Calculated properties

| formula | space group | case | method | result | observed |
|---|---|---|---|---|---|
| CdS (cadmium monosulfide) | - | atomically thin sheet | PBEsol | EA 4.5 eV | - |
| AlCl3 (aluminium trichloride) | C2/m | biaxially strained by +2.4% in the (001) plane | PBE+D3(BJ) | static dielectric constant ε_0 6 | - |
| PdS (palladium monosulfide) | P6_3/mmc | - | PBEsol | enthalpy of formation -0.3 eV/atom | PdS (P42/m): formation enthalpy = -75 kJ/mol |
| LiCuHBr | R3m | - | PBE | density 3.662 g/cc; mean distance to the closest neighbouring atom 1.952 Å; a-axis lattice constant 3.767 Å; unit cell dimension c 16.76 Å; average H-site bond length (4 nearest neighbors) 2.024 Å | - |